* Mg5Ag4Cu [P4/mmm, #123]: r²SCAN+D4 density of states within about 0.4 eV of the Fermi level 0.263 states/eV per atom